Simulation summary

r²SCAN gives Zn at the coincidence interface of Ru(0001) with O-terminated α-quartz SiO2(0001) (one solute atom per 0.82 nm², matched at 13:4 surface cells, rotated by 13.9°, SiO2 strained by -0.9% and -0.9%) (remark: this method missed its lab check; an idealized interface, with no sites tried inside the SiO2; may depend strongly on the coverage; the fracture surfaces are metastable; the bare oxygen-rich face may have a lower form) a change in ideal work of separation per segregant atom, Rice-Wang thermodynamic model, segregant on the Ru fracture surface (negative if embrittling) of -0.06 eV and an areal change in interface separation energy caused by the solute, solute left on the Ru surface of -0.01 J m-2.
r²SCAN with HSE06 band edges gives aluminum-site rhodium in GaAl₃P₄ (#215) (an ordered alloy) a most positive stable charge state of 2 e and a lowest stable net charge of -1 e.
r²SCAN on HSE06 geometries predicts that the zinc-zinc pair (Zn_Al–Zn_Al) in wurtzite aluminum nitride (charge -1, spin 1/2, about Cs symmetry, nucleus: N with 3 Al at 1.85 to 1.88 Å and 1 Zn at 2.00 Å, 3.21 Å from the atom with the most spin, mean of 2 alike) has an e²Qq/h (¹⁴N) of 0.98 MHz and a spin density integrated over the atom's Voronoi cell of 0.064 electrons.
r²SCAN+rVV10 predicts that ZrO₂:(La,H) in the polar Pca2₁ phase, 3.12% cation-site La and 1.56% anion-site H (stress-free, one quasi-random Zr31LaO63H cell) has a mean static k value at fixed strain of 25.1, a low-frequency dielectric constant along [100], the long axis, at constant strain of 21.5, a low-frequency dielectric constant along [010], clamped cell of 26.8 and a clamped static relative permittivity along the polar axis c of 27.2.
r²SCAN+rVV10 gives a neutral Y atom on Ga's site in clean GaN(0001) 2x2, Ga adatom model (1.05 nm² cell) (remark: this method missed its lab check; includes a rearrangement of the surface; the dopant has lost some of that site's bonds) an energy of the substituent replacing an adatom relative to layer 5 (negative if favourable) of 1.62 eV.
rev-vdW-DF2 gives the band of the bend of OH bonded to Si (mixed with the Si-O stretch of OH bonded to Si; motion of the slab's own bonds; the lower in wavenumber of 2 such; one mode per cell) at the reacting site before the step O-H* + O-MoO2Cl* → (O)2MoO2* + HCl (earlier: MoO2Cl2 binds at O-H and loses Cl as HCl) on Si(100)-2×1 saturated with one OH and one H per dimer (OH groups aligned on one side of the row) (1.2 nm² cell) a harmonic vibrational frequency of 874 cm-1.
r²SCAN predicts that Eu-doped polar orthorhombic HfO₂ (Pca2₁) with Eu on 18.8% of cation sites and charge-compensating vacancies on 4.69% of O sites (stress-free, one quasi-random Hf26Eu6O61 cell, single domain, axis 1 the long one and 3 along the polarization as counted from fluorite) (remark: not checked against measurements; the polar phase is strongly distorted; a more distorted form of the stress-free polar phase is lower) has a piezoelectric strain constant d31 of 21.0 pm/V, a piezoelectric strain constant d32 of 1.6 pm/V, a piezoelectric strain constant d15 of 21.1 pm/V and a piezoelectric strain constant d24 of 30.4 pm/V.
r²SCAN on HSE06 geometries predicts that Sb on Hf's site in HfSiO4 (I41/amd) (charge 0, spin 1/2, about D2d symmetry, nucleus: Si with 4 O at 1.62 to 1.63 Å, 3.63 Å from the atom with the most spin, mean of 4 alike) (remark: this charge is never the stable one) has a spin density integrated over the atom's Voronoi cell of 0.005 electrons.